the TaMoW₂N₄ (112̄0) surface [P3m1] (7.2 Å thick film) was studied in DFT-PBEsol, where its electron work function equals 4.5 eV.

the hcp Cu (0001) surface (8.2 Å thick film) was studied in DFT-PBE, where its electron work function equals 4.4 eV. As measured, Cu (Fm-3m) has a work function of 4.59 eV.

Within DFT-PBEsol, the Ag₂W₃ (010) surface [Fmmm] (4.4 Å thick film) is found to have an electron work function of 4.5 eV.

Within DFT-PBEsol, the FeMn (110) surface [Pm3̄m] (5.9 Å thick film) is found to have an electron work function of 5.0 eV.

Within DFT-PBEsol, the (001) surface of GaBi [P4/nmm] (18.8 Å film) is found to have an electron work function of 4.4 eV.

the δ-TiH₂ (111) surface (7.7 Å thick film) was studied in DFT-r2SCAN, where its electron work function equals 4.1 eV.

Within DFT-PBE, the FeB-type NiY (001) surface [Pnma] (5.4 Å thick film) is found to have an electron work function of 2.9 eV.

the fcc Co (110) surface (7.5 Å thick film) was studied in DFT (LDA), where its electron work function equals 4.7 eV. When Co (fcc, Fm-3m) is measured, the work function is 5 eV.